Calculated properties

With HSE06 on r2SCAN geometries, we obtain for a Ga atom (bonded to 5 O; 3.38 Å from the defect) at interstitial H (charge +1; as a hydroxyl; nearest metals Ga at 2.5 Å, Zn at 2.6 Å, Zn at 2.7 Å, In at 2.7 Å and Zn at 3.1 Å) in amorphous InGaZnO4 (remark: such values missed their lab check; a learned potential made the glass) a ⁷¹Ga C_Q of 20.9 MHz.